- monoclinic Mn₃CoH₅ [C2/c]: r²SCAN magnetization M 0.0 μB per atom
- rhombohedral Nb₂Co₃Be₁₂Ga₂ [R3̄m]: r²SCAN magnetization M 0.0 μB per atom
- orthorhombic NaSiH₃ [Pnma]: r²SCAN theoretical density 1.41 g/cm³, energy of cohesion 2.65 eV atom⁻¹
- cubic Hg₃Te₂I₂ [I2₁3]: r²SCAN theoretical density 7.08 g/cm³, E_hull (compound itself excluded from the hull) -44 meV/atom, energy of cohesion 1.52 eV atom⁻¹; vs measured: Hg3Te2I2 (monoclinic, C2/c): density = 7.508 g/cm³ (calculated from X-ray cell)
- rhombohedral Lu₃ScO₆ [R3]: r²SCAN theoretical density 8.45 g/cm³, E_hull (compound itself excluded from the hull) 48 meV/atom, energy of cohesion 7.22 eV atom⁻¹
- Cs2CuCrF6 [Fm-3m]: r²SCAN+U calculated E_gap 1.4 eV
- orthorhombic KTaF₆ [Cmme]: r²SCAN theoretical density 4.85 g/cm³, E_hull (compound itself excluded from the hull) 7 meV/atom, energy of cohesion 5.27 eV atom⁻¹
- orthorhombic K₂PdP₂ [Immm]: PBE magnetization M 0.0 μB per atom
- Ba2MnTiO6 [Fm-3m]: r²SCAN volume 12 Å³ per atom
- orthorhombic Lu₂AgRuO₆ [Pnnm]: a test of r²SCAN's magnetic order (no splitting calculated) average altermagnetic splitting ⟨ΔE⟩ from HSE06 0.000 eV
- CaIrPtB2 [F222]: r²SCAN volume 15 Å³ per atom
- EuCr2Os4Si2 [I4/mmm]: r²SCAN elastic shear modulus 111 GPa, Young's modulus (Y) 278 GPa
- HgTaS3 [Cmcm]: r²SCAN theoretical density 7.73 g/cm³, E_hull (compound itself excluded from the hull) 137 meV/atom, energy of cohesion 4.13 eV atom⁻¹, DOS at EF 0.36 per eV per atom
- MnSO4 [C2221]: r²SCAN+U magnetization M 0.0 μB per atom
- orthorhombic FePt₃O₆ [Cmmm]: r²SCAN+U magnetization M 0.0 μB per atom
- tetragonal LaOs₂Ir₄B₂ [I4/mmm]: PBE heat of formation -0.3 eV atom⁻¹
- orthorhombic PdRuF₇ [Cccm]: r²SCAN+rVV10 volume 15 Å³ per atom
- tetragonal RbH₂I₂ [P4̄m2]: r²SCAN calculated E_gap 1.8 eV
- monoclinic Fe₄PdF₁₅ [C2]: r²SCAN+U heat of formation -2.4 eV atom⁻¹
- trigonal Gd₂O₂Se [P3̄m1]: PBE compression modulus 103 GPa
- trigonal TaRh₂B₂ [P3₁]: PBE magnetization M 0.0 μB per atom
- tetragonal YScPdCu [P4/nmm]: PBEsol theoretical density 6.75 g/cm³, DOS at EF 0.76 per eV per atom
- trigonal CdXe₂Br₂ [P3̄m1]: r²SCAN+D4 magnetization M 0.0 μB per atom
- orthorhombic Ba₂ScOsO₆ [Cmcm]: r²SCAN largest atomic magnetic moment 1.29 μ_B, saturation magnetization 0.26 T